Computed values

Formula; Method; Remark; N-C distance in the transition state (breaking bond) [Å]; Magnitude of the transition state's imaginary frequency (rigid slab) [cm-1]; Net Bader charge on the adsorbate in the transition state [e]; Zero-point correction to the forward barrier [eV]
the reaction CH2N(CH2)CH2* → CH2NCH2* + CH2* on Al/Cu-terminated η2-CuAl(001) (axes b < c < a); rev-vdW-DF2; a much lower path may exist; 2.15; 275; -2.01; -0.13